Calculated properties

anatase TiO2 with 1 Al for Ti and 1 interstitial H in 16 formula units, lowest arrangement found, stress-free, space group P1, the ideal anatase cell's axes a ≤ b / GGA-PBEsol (remark: not checked against measurements) / a-axis lattice constant 3.766 Å / unit-cell dimension b 3.771 Å / c 9.526 Å / V/Z 33.82 Å3 / largest cell-angle deviation Δθ_max from 90° 0.1 °